{"compound": "amorphous SiO2 surface bearing 4.1 OH groups per nm²", "system": "reaction O-H* + MoCl5 → O-MoCl4* + HCl at a full inhibitor layer of butyl(dimethylamino)dimethylsilane (bound by SiMe2(nBu)(NMe2) + H* → SiC6H15* + C2H7N; 2.1 per nm²), 1.45 nm² cell, gas at 10 Pa", "method": "transition-state theory on optB88-vdW//r2SCAN+rVV10", "remark": "not checked against measurements; from a constrained structure, not a true saddle; one patch of a glass that a learned potential made; the slab has a lower form; with estimated vibrations", "Arrhenius E_a of the reaction from the adsorbed state at 400 °C [eV]": 1.19, "lg(k/s⁻¹) for the reaction starting from the adsorbed state, 400 °C": 3.3, "base-10 logarithm of the reverse rate coefficient in s⁻¹ at 400 °C": 11.1, "decadic logarithm of the reaction probability per incident molecule at 400 °C": -7.8}